Computed values

Task: estimate the DFT-r2SCAN result for interstitial C (C_i) diffusion in Ni2Si in Pnma, orthorhombic (remark: not checked against measurements).
Answer: diffusion barrier in the (100) plane without zero-point correction 1.34 eV and zero-point-corrected activation energy for migration in the (100) plane 1.30 eV

Q: What does PBEsol on rescaled r²SCAN geometries give for C migration by the interstitial mechanism in IrSi in Pnma (remark: not checked against measurements)?
A: The diffusion barrier in the (100) plane without zero-point correction is 1.47 eV and the migration energy E_m within the (100) plane including r2SCAN ZPE is 1.45 eV.